DFT results

Mn (P63/mmc), neutral Mn interstitial, 36-atom cell, from the pure elements
functional: N12
remark: doubtful: it includes the strain energy of another functional's geometry
formation energy: 3.23 eV